DFT results

Mn3NPt (P-4m2, #115) (-1.2% biaxial strain in the (001) plane) was studied in LDA, where its magnetic moment per atom equals 0.00 μB per atom.

Within SevenNet-0 (machine-learned potential), ordered NbAs0.25P0.75 (C2, #5) (+1.6% biaxial strain in the (001) plane) is found to have an E_strained − E_unstrained of 6.653 meV atom⁻¹ and a mean in-plane normal stress in the tension-positive convention of 3.932 GPa.